Simulation summary

Task: estimate the r2SCAN result for Ir$_3$Mn$_2$Ti in Cmmm, no. 65.
Answer: plasma frequency 2.59 eV, rms Fermi velocity 3.25 ×10⁵ m/s, resistivity times mean free path 27.2 ×10⁻¹⁶ Ω m², lowest plasma frequency 2.46 eV, highest plasma frequency 2.83 eV and resistivity times mean free path along best axis 23.8 ×10⁻¹⁶ Ω m²

Q: What does r2SCAN give for RhSrSi$_2$ in Cmcm, no. 63?
A: The plasma frequency is 4.41 eV, the rms Fermi velocity is 6.75 ×10⁵ m/s, the resistivity times mean free path is 17.8 ×10⁻¹⁶ Ω m², the lowest plasma frequency is 3.24 eV, the highest plasma frequency is 5.52 eV and the resistivity times mean free path along best axis is 11.9 ×10⁻¹⁶ Ω m².

Task: estimate the r2SCAN result for Au$_3$Sr$_2$ in Immm, no. 71.
Answer: plasma frequency 4.73 eV, rms Fermi velocity 7.29 ×10⁵ m/s, resistivity times mean free path 17.2 ×10⁻¹⁶ Ω m², lowest plasma frequency 4.10 eV, highest plasma frequency 5.53 eV and resistivity times mean free path along best axis 12.7 ×10⁻¹⁶ Ω m²

Task: estimate the r2SCAN result for Nb$_4$Zr$_2$Ge$_3$C$_3$ in C2/c, no. 15.
Answer: plasma frequency 3.74 eV, rms Fermi velocity 4.05 ×10⁵ m/s, resistivity times mean free path 16.3 ×10⁻¹⁶ Ω m², lowest plasma frequency 2.53 eV, highest plasma frequency 4.29 eV and resistivity times mean free path along best axis 12.7 ×10⁻¹⁶ Ω m²